First-principles data

[LAK with a full core hole on r2SCAN geometries] amorphous In-Ga-Zn oxide (In:Ga:Zn = 5:1:6), O atom (of those within 4 Å) whose 1s level changes most at an O vacancy (charge 0) (remark: such values missed their lab check; a learned potential made the glass; some sites may ionize in a larger cell; some sites include a lasting rearrangement of the glass): max E_centroid across 15 sites for O K-edge XAS (528–548 eV, 1 eV broadening, calibrated on the measured ZnO peak) = 538.76 eV, O K-edge NEXAFS centroid variability between sites (1 SD, n = 15) = 0.22 eV, mean change in the oxygen K-edge X-ray absorption onset energy of the same atom on introducing the defect (15 sites) = -0.15 eV, lowest value over 15 sites of the oxygen K-edge X-ray absorption onset shift, referenced to the same atom without the defect = -0.50 eV, shift in the O K-edge onset energy relative to the same atom in the defect-free structure, highest value among 15 sites = 0.59 eV, spread (1 s.d.) of the X-ray absorption onset shift at the oxygen K edge among 15 sites = 0.34 eV